Bi5Sb3S12 [Pm, monoclinic] | rev-vdW-DF2 | mixing energy relative to Sb2S3 and Bi2S3 in the Pnma structure: 3.701 meV per atom